Simulation summary

When La<sub>2</sub>ZnO<sub>4</sub> [Pnma, no. 62] is calculated with r²SCAN, the calculated smallest direct gap is 3.33 eV.
We ran r²SCAN+U on TiTaO<sub>4</sub> [Cmm2, no. 35] and found that its calculated smallest direct gap is 0.98 eV and its calculated E<sub>g</sub> (with SOC) is 0.92 eV.
We ran r²SCAN on La<sub>4</sub>Ga<sub>6</sub>O<sub>15</sub> [Ima2, no. 46] and found that its calculated smallest direct gap is 3.71 eV.
We ran r²SCAN+rVV10 on K<sub>3</sub>Al<sub>2</sub>As<sub>3</sub> [P2<sub>1</sub>/m, no. 11] and found that its calculated smallest direct gap is 1.81 eV.
When Sr<sub>3</sub>Al<sub>2</sub>N<sub>4</sub> [Pnna, no. 52] is calculated with r²SCAN, the calculated smallest direct gap is 2.49 eV.
We ran r²SCAN+rVV10 on Mg<sub>2</sub>Ga<sub>2</sub>Se<sub>3</sub>S<sub>2</sub> [P-3m1, no. 164] and found that its calculated smallest direct gap is 1.17 eV.
We ran r²SCAN+rVV10 on Ba<sub>2</sub>VS<sub>4</sub> [P2<sub>1</sub>/m, no. 11] and found that its calculated smallest direct gap is 0.27 eV.
When sidorenkite (sodium manganese carbonophosphate) is calculated with r²SCAN+U, the calculated smallest direct gap is 3.89 eV.
When NiTeO<sub>4</sub> [P2<sub>1</sub>/c, no. 14] is calculated with r²SCAN+U, the calculated smallest direct gap is 1.77 eV and the calculated E<sub>g</sub> (with SOC) is 1.77 eV.
We ran r²SCAN+rVV10 on IrAgRb2Cl6 [Fm-3m, No. 225] and found that its calculated smallest direct gap is 1.08 eV and its calculated E<sub>g</sub> (with SOC) is 0.91 eV.
We ran r²SCAN on Y<sub>2</sub>Te<sub>4</sub>O<sub>11</sub> [C2/c, no. 15] and found that its calculated smallest direct gap is 3.94 eV and its calculated E<sub>g</sub> (with SOC) is 3.79 eV.
We ran r²SCAN+U on Ba<sub>2</sub>CoUO<sub>6</sub> [Fm-3m, no. 225] and found that its calculated smallest direct gap is 1.78 eV and its calculated E<sub>g</sub> (with SOC) is 1.53 eV.